## BaPtBi in #194
r²SCAN results
cell parameter a: 4.709 angstrom
cell length c: 9.865 angstrom
mass density: 9.490 g/cm^3
average nearest-neighbour interatomic distance: 3.036 angstrom
closest atom–atom distance: 2.719 angstrom

## MnFe₂Al in #225
r2SCAN-L results
remark: not the ground state
DOS within ~0.4 eV of EF: 1.233 states/eV per atom
spin polarisation near the Fermi level: -19.84 %
largest on-site spin moment: 2.279 Bohr magnetons

## ordered In₀.₇₅Ga₀.₂₅Te in #166
HISS results
calculated bandgap: 0.00 eV

## ZnIn₅Te₈ in #5, neutral Te vacancy (site 4 of 4), 28-site supercell
PBEsol results
DOS within ~0.4 eV of EF: 0.100 states/eV per atom

## MgY4In3, (100) film, about 10 Å thick ({110} on the underlying cubic axes), with Hg for the outermost In
PBEsol results
DOS within ~0.2 eV of EF: 0.948 states/eV per atom

## Cu₄Ga₃FeS₈ in #5
HSE06 results
net magnetization: 0.31 Bohr magnetons per atom

## LaIrAl₂ in #160, (112̄0) slab, 10.9 Å slab
HSE06 results
work function Φ: 3.82 eV

## BaAg₂BSe₄ in #121
HISS results
calculated bandgap: 0.00 eV

## BaCa₂Sn in #63, (001) slab, 9.0 Å slab
PBEsol results
surface energy: 0.62 J/m2

## BaSn₂O₃ in #74, (001) slab, 15.4 Å slab
LAK results
remark: doubtful: it includes the strain energy of another functional's geometry
surface energy: 0.27 J/m2

## Ba₂Ir₂BGe₂ in #12, (010) slab, 6.4 Å slab
PBEsol results
DOS within ~0.2 eV of EF: 0.430 states/eV per atom

## Ta₂V₂CrRh in #6
AM05 results
DOS within ~0.4 eV of EF: 0.806 states/eV per atom